Simulation summary

compound	symmetry	system	theory	result
monoclinic PtAs2 (platinum diarsenide)	C2/m	(001) surface, film thickness 22.1 Å	PBEsol	average nearest-neighbor distance 2.513 angstrom; slab thickness between the outermost nuclei 20.77 angstrom; minimum atomic pair distance r_min 2.447 angstrom
GaAl2Sb3	Imm2	(010) surface, 6.6 Å film	PBE	valence band maximum below the vacuum level 4.74 eV